the gas-phase abstraction Mo(PhEt)2 + CH3 → Mo(cyclo[C(CHCH3)CHCHCHCHCH])(PhEt) + CH4 (PhEt: ethylbenzene) was studied in ωB97X-D3(BJ), where its charge on Mo in the first product from Hirshfeld population analysis equals 0.27 e, its C-H distance (new bond, second product) equals 1.10 Å, its Mayer bond index for the C-H bond formed in the second product equals 1.00 and its Hirshfeld charge on C in the second product equals -0.17 e.